PaPu6O12 (space group R-3, No. 148) | r2SCAN | nearest neighbours (Pa–O): 2.19 Å | nearest neighbours (Pu–O): 2.29 Å
Cu11Mg4O15 (space group Pmm2, No. 25) | r2SCAN+U | nearest neighbours (Cu–O): 1.92 Å | nearest neighbours (Mg–O): 2.01 Å
RbNa2TlBr6 (space group R3, No. 146) | r2SCAN+rVV10 | nearest neighbours (Tl–Br): 2.78 Å | nearest neighbours (Na–Br): 2.88 Å | nearest neighbours (Rb–Br): 3.28 Å
ordered Rb0.5K1.5InBr3 (space group C2/m, No. 12) | r2SCAN+rVV10 | nearest neighbours (K–Br): 3.23 Å | nearest neighbours (In–Br): 3.29 Å | nearest neighbours (Rb–Br): 3.37 Å
La6GeP2Se3 (space group C2/m) | r2SCAN+rVV10 | nearest neighbours (La–P): 2.97 Å | nearest neighbours (La–Ge): 3.01 Å | nearest neighbours (La–Se): 3.09 Å
CaNi4In (space group F-43m) | r2SCAN | nearest neighbours (Ni–Ni): 2.45 Å | nearest neighbours (Ni–In): 2.89 Å | nearest neighbours (Ca–Ni): 2.90 Å
Sc2MgCBi (space group P4/mmm) | r2SCAN | nearest neighbours (Mg–C): 2.20 Å | nearest neighbours (Sc–C): 2.30 Å | nearest neighbours (Sc–Bi): 3.18 Å
BaAgP (space group P-6m2, No. 187) | r2SCAN+rVV10 | nearest neighbours (Ag–P): 2.57 Å | nearest neighbours (Ba–Ag): 3.42 Å